Computed values

We ran PBE on trigonal HgSiNSb in P3m1, #156 and found that its energy of formation is 0.4 eV/atom.